Calculated properties

When Cs3 Er1 S6 Y2 [C2/m, monoclinic] is calculated with r2SCAN+rVV10 shifted to the HSE06 gap (remark: 4f levels left out), the onset of direct absorption at 1 per μm is 3.65 eV, the calculated onset above band gap is 0.61 eV, the onset of direct absorption at 10 per μm is 3.81 eV, the direct absorption at 589 nm is 0.00 per μm and the efficiency of an ideal solar cell 0.5 μm thick by direct absorption is 0.6 %. When Gd2S3-type scandia is calculated with r2SCAN shifted to the HSE06 gap, the onset of direct absorption at 1 per μm is 4.68 eV, the calculated onset above band gap is 0.71 eV, the onset of direct absorption at 10 per μm is 5.24 eV, the direct absorption at 589 nm is 0.00 per μm and the efficiency of an ideal solar cell 0.5 μm thick by direct absorption is 0.0 %. When As2 Cs1 Ga2 O7 Rb1 [Imm2, orthorhombic] is calculated with r2SCAN shifted to the HSE06 gap, the onset of direct absorption at 1 per μm is 5.10 eV, the calculated onset above band gap is 0.15 eV, the onset of direct absorption at 10 per μm is 5.60 eV, the direct absorption at 589 nm is 0.00 per μm and the efficiency of an ideal solar cell 0.5 μm thick by direct absorption is 0.0 %. We ran r2SCAN+rVV10 shifted to the HSE06 gap on Cl3 F1 H2 K6 [C2/m, monoclinic] and found that its onset of direct absorption at 1 per μm is 5.49 eV, its calculated onset above band gap is 0.20 eV, its onset of direct absorption at 10 per μm is 5.68 eV, its direct absorption at 589 nm is 0.00 per μm and its efficiency of an ideal solar cell 0.5 μm thick by direct absorption is 0.0 %. We ran r2SCAN+U+rVV10 shifted to the HSE06 gap on NaTlV2Cl8 [R-3] and found that its onset of direct absorption at 1 per μm is 3.52 eV, its calculated onset above band gap is 0.06 eV, its onset of direct absorption at 10 per μm is 3.66 eV, its direct absorption at 589 nm is 0.00 per μm and its efficiency of an ideal solar cell 0.5 μm thick by direct absorption is 1.2 %. We ran r2SCAN+rVV10 shifted to the HSE06 gap on Ba2 Cl6 Cu1 [P21/c, monoclinic] and found that its onset of direct absorption at 1 per μm is 3.03 eV, its calculated onset above band gap is 0.15 eV, its onset of direct absorption at 10 per μm is 3.09 eV, its direct absorption at 589 nm is 0.00 per μm and its efficiency of an ideal solar cell 0.5 μm thick by direct absorption is 2.1 %. When Cl1 H4 Tl1 [C2/m, monoclinic] is calculated with r2SCAN+rVV10 shifted to the HSE06 gap, the onset of direct absorption at 1 per μm is 3.84 eV, the calculated onset above band gap is 0.05 eV, the onset of direct absorption at 10 per μm is 4.41 eV, the direct absorption at 589 nm is 0.00 per μm and the efficiency of an ideal solar cell 0.5 μm thick by direct absorption is 0.2 %. When CaCrO(AsO4) [P212121] is calculated with r2SCAN+U shifted to the HSE06 gap, the onset of direct absorption at 1 per μm is 4.31 eV, the calculated onset above band gap is 0.67 eV, the onset of direct absorption at 10 per μm is 5.32 eV, the direct absorption at 589 nm is 0.00 per μm and the efficiency of an ideal solar cell 0.5 μm thick by direct absorption is 0.1 %. We ran r2SCAN+rVV10 shifted to the HSE06 gap on strontium tetrafluoroborate [P-3m1, trigonal] and found that its onset of direct absorption at 1 per μm is 10.73 eV, its calculated onset above band gap is 0.52 eV, its onset of direct absorption at 10 per μm is 11.44 eV, its direct absorption at 589 nm is 0.00 per μm and its efficiency of an ideal solar cell 0.5 μm thick by direct absorption is 0.0 %. When C15H13AgN8O3 [P-1] is calculated with r2SCAN+rVV10 shifted to the HSE06 gap, the onset of direct absorption at 1 per μm is 4.30 eV, the calculated onset above band gap is 0.34 eV, the onset of direct absorption at 10 per μm is 4.75 eV, the direct absorption at 589 nm is 0.00 per μm and the efficiency of an ideal solar cell 0.5 μm thick by direct absorption is 0.0 %. When F6 Mn1 Rb1 Sc1 [P312, trigonal] is calculated with r2SCAN+U shifted to the HSE06 gap, the onset of direct absorption at 1 per μm is 6.01 eV, the calculated onset above band gap is 0.39 eV, the onset of direct absorption at 10 per μm is 9.15 eV, the direct absorption at 589 nm is 0.00 per μm and the efficiency of an ideal solar cell 0.5 μm thick by direct absorption is 0.0 %. We ran r2SCAN+rVV10 shifted to the HSE06 gap on Ac2 Hf1 Rb2 S6 [C2/m, monoclinic] and found that its onset of direct absorption at 1 per μm is 3.62 eV, its calculated onset above band gap is 0.21 eV, its onset of direct absorption at 10 per μm is 3.80 eV, its direct absorption at 589 nm is 0.00 per μm and its efficiency of an ideal solar cell 0.5 μm thick by direct absorption is 0.8 %. When C11H12Cl2N6O [P-1, triclinic] is calculated with r2SCAN+rVV10 shifted to the HSE06 gap, the onset of direct absorption at 1 per μm is 4.04 eV, the calculated onset above band gap is 0.08 eV, the onset of direct absorption at 10 per μm is 4.13 eV, the direct absorption at 589 nm is 0.00 per μm and the efficiency of an ideal solar cell 0.5 μm thick by direct absorption is 0.0 %. We ran r2SCAN+U shifted to the HSE06 gap on F6 Li1 Ni1 Tl1 [P42nm, tetragonal] and found that its onset of direct absorption at 1 per μm is 4.33 eV, its calculated onset above band gap is 0.51 eV, its onset of direct absorption at 10 per μm is 4.98 eV, its direct absorption at 589 nm is 0.00 per μm and its efficiency of an ideal solar cell 0.5 μm thick by direct absorption is 0.0 %. We ran r2SCAN+rVV10 shifted to the HSE06 gap on C19H15F3N2 [P-1] and found that its onset of direct absorption at 1 per μm is 3.59 eV, its calculated onset above band gap is 0.05 eV, its onset of direct absorption at 10 per μm is 3.66 eV, its direct absorption at 589 nm is 0.00 per μm and its efficiency of an ideal solar cell 0.5 μm thick by direct absorption is 0.9 %. We ran r2SCAN shifted to the HSE06 gap on Li4 O6 Pb1 Ti1 [C2, monoclinic] and found that its onset of direct absorption at 1 per μm is 3.93 eV, its calculated onset above band gap is 0.19 eV, its onset of direct absorption at 10 per μm is 4.17 eV, its direct absorption at 589 nm is 0.00 per μm and its efficiency of an ideal solar cell 0.5 μm thick by direct absorption is 0.1 %.